A (001) surface slab of Cr2TeO6 (approximately 9 Å thick, with S on the outermost O sites) was studied in DFT (r2SCAN), where its VBM depth below vacuum equals 6.0 eV.
the RaAg2SiSe4 (001) surface (I222) (t_film = 8.4 Å) was studied in hybrid DFT (HSE06), where its VBM depth below vacuum equals 5.8 eV.
Within DFT (PBEsol), MgSc2Au2 (P4/mbm) is found to have a bulk modulus B of 95 GPa.
Within PBEsol0, CdSiP2 chalcopyrite is found to have a calculated largest eigenvalue gap in the neighborhood of the Fermi level of 2.584 eV and a calculated E_gap (HOMO-LUMO) of 2.584 eV. In the lab, it shows a band gap of 2.1 eV (chalcopyrite, 77 K, pseudodirect).
Within DFT (PBEsol), Na2ThP2 (P-3m1) is found to have a bulk modulus B of 50 GPa.
Hf3Pd4Bi2Sb2 (Fmm2) was studied in hybrid DFT (HSE06), where its calculated largest eigenvalue gap in the neighborhood of the Fermi level equals 0.459 eV and its calculated E_gap (HOMO-LUMO) equals 0.459 eV.
A neutral missing Hf atom (VHf) (11-fold site) in Hf6NbSn2 (P31m) (27 atoms/cell) was studied in DFT (r2SCAN), where its avg. 1NN radial relaxation around the defect (+ outward, − inward) equals -0.019 Å and its maximum atomic displacement in the host lattice equals 0.073 Å.
ordered ZrTe0.25S0.25Se1.5 (Pm) was studied in r²SCAN0 (remark: doubtful: it includes the strain energy of another functional's geometry), where its mixing energy relative to Zr2SSe3 and Zr2TeSe3 in the Pmn21 structure equals 2.893 meV atom⁻¹.
An Ag-on-Pt substitution (AgPt) (site 4 of 5) in RuPt12Pd3 (P4/mmm) (1 in every 24 substituted) was studied in DFT (PBEsol), where its electronic density of states near the Fermi level (within about 0.4 eV) equals 1.438 states/eV per atom.
SnPb7S2Se2Te4 (I4mm) was studied in PET-OMat-S (machine-learned potential) (remark: doubtful: the cell and its end members may not have kept one structure), where its mixing energy relative to Pb4SSeTe2 and Sn4SSeTe2 in the P4mm structure equals -2.387 meV atom⁻¹.
Within GW (G0W0 from r²SCAN), the (101) surface of RbSrCl2Br (P4/mbm) (4.7 Å film) is found to have a calculated Eg (direct) of 7.842 eV.
Within DFT (PBEsol), an Ag-on-Zn substitution (AgZn) (site 1 of 4) in Hg3Zn4Te7 (Cm) (1 in every 12 substituted) is found to have an energy of substitution of 0.9 eV.